DFT results

The reaction SiMe3(NEt2) → C7H18NSi* + H* (by C-H scission; SiMe3(NEt2) = (diethylamino)trimethylsilane) on bare Mo(110) (1.12 nm² cell) was studied in r2SCAN+rVV10, where its Bader charge on the reacting Mo atom in the transition state equals 0.21 e, its Bader charge on the reacting C atom in the transition state equals 0.09 e and its Bader charge on the reacting H atom in the transition state equals -0.19 e.
The reaction MoCl5 → MoCl4* + Cl* at a full inhibitor layer of thiophene (bound by thiophene → C4H4S*; 2.7 per nm²), less one molecule per cell, on clean tungsten (110) surface (surface cell area 1.48 nm²) was studied in r2SCAN+rVV10, where its Bader charge on the reacting Mo atom in the transition state equals 1.22 e and its Bader charge on the reacting Cl atom in the transition state equals -0.58 e.
The reaction O-H* + MoCl5 → O-MoCl4* + HCl at a full inhibitor layer of (tert-butyl)(dimethylamino)dimethylsilane (bound by SiMe2(tBu)(NMe2) + H* → SiC6H15* + C2H7N; 2.1 per nm²) on amorphous SiO2 film surface with an areal OH density of 4.1/nm² (surface cell area 1.45 nm²) was studied in r2SCAN+rVV10 (remark: one patch of a glass that a learned potential made; the slab has a lower form), where its Bader charge on the reacting Mo atom in the transition state equals 2.24 e and its Bader charge on the reacting Cl atom in the transition state equals -0.57 e.